Simulation summary

| Crystal | Symmetry | System | Theory | Remark | Result |
|---|---|---|---|---|---|
| trigonal ditantalum nitride (Ta2N) | P-3m1 | isolated [2-1-10] wire in vacuum, 1.15 nm in diameter,, longitudinal transport at 300 K, one 24-atom Ta16N8 unit per period | r2SCAN | not checked against measurements; magnetic here, unlike the bulk, perhaps spuriously | ballistic conductance (Fermi level shifted by -0.2 eV) 5.33 G₀; ballistic conductance (Fermi level shifted by -0.1 eV) 5.25 G₀; ballistic conductance (Fermi level shifted by +0.1 eV) 4.91 G₀; ballistic conductance (Fermi level shifted by +0.2 eV) 6.40 G₀ |
| orthorhombic palladium monosilicide (PdSi) | Pnma | isolated [001] wire in vacuum, 0.61 nm in diameter,, longitudinal transport at 300 K, one 12-atom Pd6Si6 unit per period | r2SCAN | not checked against measurements | ballistic conductance 1.50 G₀; ballistic conductance per cross-sectional area 0.401 ×10¹⁵ S/m²; ratio to the bulk's ballistic conductance per area 0.876; ratio to the bulk's conductivity (at the same constant relaxation time) 0.251 |